First-principles data

Q: What does ωB97X-D3(BJ) give for the gas-phase ligand-exchange reaction WBr₅ + SiH₂Cl₂ → WHBr₄ + SiHBrCl₂?
A: The r(W–Br) of the reacting bond in the first reactant is 2.39 Å, the Mayer bond order of the reacting W-Br bond in the first reactant is 1.20, the W partial charge in the first reactant (Hirshfeld scheme) is 0.39 e, the Si–H interatomic distance for the bond undergoing reaction in the second reactant is 1.47 Å, the Mayer bond order of the reacting Si-H bond in the second reactant is 0.94 and the silicon partial charge in reactant 2 (Hirshfeld scheme) is 0.35 e.

Q: What does transition-state theory on r2SCAN+rVV10 give for the etch step (*Ge)3GeBr + HCl(g) → (*Ge)2GeBrCl + *GeH (HCl breaking the Ge-Ge back bond) on Ge(111) with one H on each top Ge atom (1.25 nm² surface cell) (remark: this method missed its lab check on barriers)?
A: The log10 of the rate in s⁻¹ at which a free site reacts over the barrier with the gas at 1 Torr, 25 °C is -27.8, the log10 of the rate in s⁻¹ at which a free site reacts over the barrier with the gas at 1 Torr, 250 °C is -14.6, the log10 of the rate in s⁻¹ at which a free site reacts over the barrier with the gas at 1 Torr, 600 °C is -7.5, the log10(k/s⁻¹) from the adsorbed state at 25 °C is -21.8 and the log10(k/s⁻¹) from the adsorbed state at 250 °C is -7.4.

Q: What does harmonic transition-state theory on optB88-vdW//rev-vdW-DF2 give for the elementary step SiH₃Cl* → SiH₃* + Cl* on the Si termination of Mo₃Si(110) at 17.0 nm⁻² O precoverage (surface cell area 1.35 nm²) (remark: the same calculation in rev-vdW-DF2 missed its lab check on clean surfaces' barriers; the layer has a lower arrangement that the search missed; the barrier may be too high, as the path starts above the reactants' lowest state; the surface itself rearranges; counts from the reactant's rearranged layer; the top may be too high, as its layer is in a higher form than the reactant's; the search may have missed a lower arrangement of the layer; may include a further rebuilding of the surface)?
A: The log10 of the reactive sticking probability at 300 °C, assuming no blocking by the layer is -26.0.

Task: estimate the DFT (r2SCAN) result for Ni at the Σ9 (114)[1-10] symmetric tilt grain boundary in fcc Rh (substituting for Rh on the boundary plane, one solute atom per 1.23 nm²) (remark: this method missed its lab check).
Answer: solute binding energy relative to a substitutional site in bulk Rh, negative if bound -0.11 eV

Q: What does DFT (r2SCAN) give for an O atom (bonded to 1 In, 2 Ga and 1 Zn at 1.89 to 2.27 Å) in amorphous In-Ga-Zn oxide (In:Ga:Zn = 1:4:1) (defect-free, quenched sample 5) (remark: such values missed their lab check; a learned potential made the glass)?
A: The ¹⁷O quadrupole coupling C_Q (eQV_zz/h) is -1.73 MHz and the η (EFG) is 0.85.

Task: estimate the DFT (r2SCAN) result for Bi at the Mo(001)/TiN(001) coincidence interface (solute at the most open of the Mo sites, 0.79 nm² of interface per solute, matching 8:9 surface unit cells, rotated 45°, TiN at -0.7% and -0.7% strain) (remark: not checked against measurements; an idealized interface, with no sites tried inside the TiN).
Answer: solute binding energy relative to a substitutional site in bulk Mo, negative if bound -0.82 eV

Task: estimate the rev-vdW-DF2//r2SCAN+rVV10 result for the ligand transfer O* + CF4 → O-CF3* + F*, which hands F to a top Hf atom (originally bonded to 5 O) on amorphous HfO₂ with an unpassivated surface (1.19 nm² surface cell) (remark: not checked against measurements; one patch of a glass that a learned potential made).
Answer: energy of adsorption before the reaction step (negative if bound) -0.30 eV, reaction energy relative to the separated reactants -1.86 eV and E_rxn at the lowest-energy site found, separated reactants → product -2.66 eV

Task: estimate the ωB97M-V//ωB97X-D3(BJ) result for the insertion SiCl(CH₃)₃(g) + SiHCl(g) → CH₃Si(CH₃)₂SiHCl₂(g).
Answer: Eckart tunneling correction factor for the highest transition state at 100 °C 1, Eckart tunneling correction factor for the highest transition state at 200 °C 1, Eckart tunneling correction factor for the highest transition state at 300 °C 1 and Eckart tunneling correction factor for the highest transition state at 400 °C 1

Task: estimate the DFT (r2SCAN) result for a Ga atom (bonded to 4 O and 1 H; to 5 O without the defect; 1.74 Å from the defect) at an O vacancy holding two H (charge 0; as two H on metals; the missing O was bonded to 3 Ga; nearest metals Ga at 1.6 Å, Ga at 2.0 Å, Ga at 2.1 Å, Ga at 3.0 Å and Ga at 3.6 Å) in Ga₂O₃ (amorphous) (remark: not checked against measurements; a learned potential made the glass; with the core hole its sign may differ).
Answer: ΔEB(Ga 1s, initial state) with respect to the pristine-film Ga average 0.08 eV and Ga 1s BE shift (initial state only, same atom, defective minus pristine) 0.21 eV

Q: What does rev-vdW-DF2//r2SCAN+rVV10 give for the reaction P(SiH3)3(g) → P(SiH3)2* + SiH3* (dissociative adsorption) at neighbouring atoms of two dimers in one row (bare Si and bare Si) on otherwise H-passivated Si(001)-2×1 surface (2.36 nm² surface cell) (remark: r2SCAN+rVV10 missed its lab check on barriers; a lower path may exist)?
A: The ΔE‡ (from the adsorbed state) is 0.13 eV, the transition state energy with respect to the isolated reactants is -1.45 eV and the reverse barrier height Eb,rev is 1.38 eV.

Q: What does DD-r2SCAN give for Fe incorporated on the B sublattice in zinc-blende boron nitride (total magnetic moment 4 μB for q = +1 and 5 μB for q = 0, metastable configuration at q = +1) (remark: a lower electronic state was found; such values missed their lab check)?
A: The free-to-bound emission linewidth at 0 K (electron capture in charge state +1) is 0.56 eV.

Task: estimate the ωB97M-V//ωB97X-D3(BJ) result for an intermediate of the gas-phase ligand exchange Ir(EtCp)(cod) + AlH3 → IrH(cod) + AlH2(EtCp) (singlet, with both the old and the new bonds; cod: 1,5-cyclooctadiene) (remark: not checked against measurements).
Answer: H − H(separated reactants) at 298 K -63.3 kJ mol⁻¹